Calculated properties

* rhombohedral CsGeCl3 (R3m, #160): GGA-PBEsol (remark: doubtful) static k value 20
* β-Ge3N4, +2% equibiaxial strain in (0001): GGA-PBE static k value 10 [measured: Ge3N4 (amorphous): static permittivity = 8 (CVD film)]